DFT results

O₄SiSn (I4̄, No. 82) (pressurized to 10 GPa) was studied in optB88-vdW, where its V/N equals 12 Å³ per atom.